r²SCAN run on copper (Fm-3m), interstitial nitrogen atom paired with a substitutional phosphorus atom on the copper site, 108-atom host supercell, defects separated by 1.67 Å, no host atom adjacent to both, 4 copper atoms next to the nitrogen finished: change in the relaxation volume on pairing = -0.3 Å³, largest displacement of a host atom = 0.13 Å, Bader charge of N = -1.55 e, shortest N-Cu distance = 1.99 Å, Bader charge of P = 0.43 e, shortest P-Cu distance = 2.25 Å